Computed values

## Au<sub>2</sub>CuF<sub>12</sub> (C2/c, no. 15)
r2SCAN+U results
avg. Bader charge (Cu): 1.52 e
avg. Bader charge (Au): 2.21 e
avg. Bader charge (F): -0.49 e